First-principles data

Formula & System & Functional & Remark & Mean length of the stretching bonds [Å] & Cartesian force constant between the bond's two atoms (along the bond) [eV/Å²] & Share of the named motion in the band [%] \\
\hline
SiO$_2$(101) (α-cristobalite, 4.9 single silanols/nm²) & band of the O-C stretch of CH2 bonded to C and O (mixed with the C-C stretch of CH3 bonded to C; the 3rd highest in wavenumber of 3 such; one mode per cell) at the reacting site after the step O-H* + Hf(OEt)4 → O-Hf(OEt)3* + EtOH, simulation cell of 1.6 nm² & r2SCAN+rVV10 & the product may have lower forms & 1.420 & 18.9 & 48 \\